Formula & Symmetry & Method & Remark & Energy of mixing from PbS2 and SnS2 in the I4/mcm structure [meV/atom] \\
\hline
Sn$_{3}$PbS$_{8}$ & P422, no. 89 & GGA-PBEsol & doubtful: the cell and its end members may not have kept one structure & 0.995 \\
SnPb$_{3}$S$_{8}$ & P422, no. 89 & r2SCAN meta-GGA & doubtful: the cell and its end members may not have kept one structure & 0.869 \\